Computed values

PBEsol predicts that BaZnCO3F2 (P63/m) (-3% biaxial strain in the (10-10) plane) (remark: doubtful) has a directional harmonic mean hole mass ⟨1/mh*⟩⁻¹ of 4.902 mₑ.
HSE06 gives a sheet of Hf2S3Se an IP of 6.58 eV.